DFT results

* NbSiAs in P4/nmm: anisotropic Eliashberg theory in r2SCAN anisotropic Migdal–Eliashberg critical temperature Tc calculated with r²SCAN 0.0 K; vs measured: superconducting temperature = 8.2 K (PbFCl type)
* Tc2RuSi2 in I4/mmm: anisotropic Eliashberg theory in r2SCAN anisotropic Migdal–Eliashberg critical temperature Tc calculated with r²SCAN 4.3 K
* La2CH in R-3m: anisotropic Eliashberg theory in r2SCAN anisotropic Migdal–Eliashberg critical temperature Tc calculated with r²SCAN 0.9 K
* Nb12SnGe3 in Fm-3: anisotropic Eliashberg theory in r2SCAN anisotropic Migdal–Eliashberg critical temperature Tc calculated with r²SCAN 24.7 K
* Pt4PbSb7 in R3: anisotropic Eliashberg theory in r2SCAN anisotropic Migdal–Eliashberg critical temperature Tc calculated with r²SCAN 0.0 K
* Li2BaCd2Ge2 in R-3m: anisotropic Eliashberg theory in r2SCAN anisotropic Migdal–Eliashberg critical temperature Tc calculated with r²SCAN 0.0 K
* Zr3Zn in I4/mmm: anisotropic Eliashberg theory in r2SCAN anisotropic Migdal–Eliashberg critical temperature Tc calculated with r²SCAN 0.3 K
* LaOs2B2 in Fddd: anisotropic Eliashberg theory in r2SCAN anisotropic Migdal–Eliashberg critical temperature Tc calculated with r²SCAN 0.0 K
* Lu2RuZn in Fm-3m: anisotropic Eliashberg theory in r2SCAN anisotropic Migdal–Eliashberg critical temperature Tc calculated with r²SCAN 0.0 K
* Li2Au3Sn in P-3m1: anisotropic Eliashberg theory in r2SCAN anisotropic Migdal–Eliashberg critical temperature Tc calculated with r²SCAN 1.6 K
* ThPo in Pm-3m: anisotropic Eliashberg theory in r2SCAN anisotropic Migdal–Eliashberg critical temperature Tc calculated with r²SCAN 0.0 K
* Nb2Se in P4/nmm: anisotropic Eliashberg theory in r2SCAN anisotropic Migdal–Eliashberg critical temperature Tc calculated with r²SCAN 7.5 K
* Ba2PtH6 in Fm-3m: anisotropic Eliashberg theory in r2SCAN anisotropic Migdal–Eliashberg critical temperature Tc calculated with r²SCAN 0.2 K
* TiReTc2 in Fm-3m: anisotropic Eliashberg theory in r2SCAN anisotropic Migdal–Eliashberg critical temperature Tc calculated with r²SCAN 8.4 K
* SrAuAl in Pnma: anisotropic Eliashberg theory in r2SCAN anisotropic Migdal–Eliashberg critical temperature Tc calculated with r²SCAN 0.0 K